{"compound": "Mg at the Σ7 (321)[-111] symmetric tilt grain boundary in fcc Cu", "system": "substituting for Cu 1.1 Å from the boundary plane, one solute atom per 0.96 nm²", "method": "DFT (r2SCAN)", "remark": "this method missed its lab check", "segregation energy ΔE_seg from a bulk Cu substitutional site (negative if bound) [eV]": -0.36}